DFT results

HSE06 on r2SCAN geometries predicts that an O atom (bonded to 2 In, 1 Ga and 1 Zn; to 2 In and 1 Ga without the defect; 3.45 Å from the defect) at an O vacancy holding two H (charge 0; as two H on metals; the missing O was bonded to 2 In, 1 Ga and 1 Zn; nearest metals Zn at 1.7 Å, Ga at 2.0 Å, In at 2.8 Å, In at 2.8 Å and In at 3.2 Å) in In-Ga-Zn oxide (amorphous, 3:2:1 metal atomic ratio) (remark: such values missed their lab check; a learned potential made the glass; includes a lasting rearrangement of the glass) has a nuclear quadrupole coupling constant C_Q of ¹⁷O of 3.15 MHz.